Computed values

Compound; Symmetry; Functional; Remark; Energy relative to the composition-weighted average of BeAg2I4 and BeAg2Br4 in their I-42m forms [meV/atom]
BeAg2I2Br2; Fmm2, No. 42; rSCAN; doubtful: it includes the strain energy of another functional's geometry; -1.567